Calculated properties

C28H22CuN8O6 (P-1) was studied in r²SCAN+rVV10, where its bulk-to-shear modulus ratio equals 2.32, its P-wave velocity V_P equals 4.32 km s⁻¹, its transverse sound velocity equals 2.26 km s⁻¹, its average speed of sound equals 2.53 km s⁻¹, its T_Debye equals 358 K and its minimum lattice thermal conductivity κ_min equals 1.1 W m-1 K-1.
Within r²SCAN, Zn8Au2Co (Immm) is found to have a mean Co Bader volume of 13.1 Å3, a mean Au Bader volume of 21.2 Å3 and a mean Zn Bader volume of 13.1 Å3.
Within r²SCAN, SrSmCuS3 (Pnma) is found to have an electric field gradient V_zz at Sr of -1.45 ×10²¹ V/m², a strontium electric field gradient (EFG) asymmetry parameter of 0.82, a magnitude of the Sr quadrupole coupling constant of 10.7 MHz, a position of the highest-frequency peak in the strontium NQR spectrum of 1.68 MHz, an electric field gradient V_zz at Cu of -1.00 ×10²¹ V/m² and a copper electric field gradient (EFG) asymmetry parameter of 0.45.
Ce2NiN2 (I4/mmm) was studied in r²SCAN, where its magnitude of the N quadrupole coupling constant equals 0.507 MHz and its position of the highest-frequency peak in the nitrogen NQR spectrum equals 0.380 MHz.